DFT results

With r²SCAN shifted to the HSE06 gap, we obtain for O4 P1 Zr1 (Cm, monoclinic) a b-axis refractive index at 589 nm of 1.81, a n(589 nm) nearly ⊥ ab of 1.88 and a n(589 nm) at 9° from the a axis of 1.97.